DFT results

| crystal | theory | remark | result |
|---|---|---|---|
| gas-phase reaction AlH2(NH2) → AlH(NH2) + H | ωB97M-V//PBE0-D3(BJ) | not checked against measurements | bond dissociation enthalpy at 298 K 367.1 kJ/mol; reaction free energy at 298 K and 1 bar 331 kJ/mol; reaction free energy at 500 K and 1 bar 306 kJ/mol; reaction free energy at 700 K and 1 bar 280 kJ/mol |
| gas-phase reaction W(nPr)Cl5 → WCl5 + nPr | r2SCAN-D4//PBE0-D3(BJ) | spin-orbit coupling is treated only roughly | bond dissociation enthalpy at 298 K 89.9 kJ/mol |